We ran r²SCAN on Tb2Ni2In [Cmmm, no. 65] and found that its Bader partial charge averaged over Tb sites is 1.42 e, its Bader partial charge averaged over Ni sites is -1.00 e and its Bader partial charge averaged over In sites is -0.86 e.